Formula	Space group	System	experimental value	Method	Remark	IP [eV]
(010) BaH2 surface	Pnma, #62	10.3 Å slab	-	PBE	-	3.61
(11-20) Cd2MgSeTe2 surface	P3m1, #156	6.8 Å slab	-	HSE06@PBE	-	6.03
Ge4H	-	two-dimensional (2D) nanosheet, Br substitution at the outermost H sites	-	LAK	-	5.66
(001) KFeCl3 surface	Pnma, #62	7.1 Å slab	-	LDA	-	4.13
(110) rock-salt LiCl surface	-	3.6 Å slab	-	PBE	-	7.12
chalcopyrite AgGaS2	I-42d	(110) surface, 8.0 Å film	-	PBEsol	-	5.96
GeAsSe	-	sheet	-	PBEsol	-	5.69
HAlO2	Pa-3	(001) surface, 4.8 Å film	-	HSE06@PBE	-	8.09
WMoO6	Pmc21	sheet, 1 layer	-	rev-vdW-DF2	doubtful	9.00
wurtzite ZnSe	P63mc	(11-20) surface, 8.1 Å film	ZnSe (phase not stated): ionisation energy = 6.82 eV (photothreshold)	PBEsol	-	5.91
(11-20) CdHgSSe surface	R3m, #160	8.5 Å slab	-	LDA	-	5.90
(010) ordered TaAs0.5P0.5 surface	Imm2, #44	3.4 Å slab	-	PBE	-	4.81
(110) RhTaO4 surface	I4_1md, #109	4.7 Å slab	-	LDA	-	7.33
SnSiGe2	R3m	(11-20) surface, 4.1 Å film, hydrogen-capped	-	PBEsol	-	4.94
MoSTe	Cm, #8	two-dimensional (2D) nanosheet, 2L	-	LDA	doubtful	5.41
(101) KInTe2 surface	I4/mcm, #140	5.7 Å slab	-	PBE	-	4.48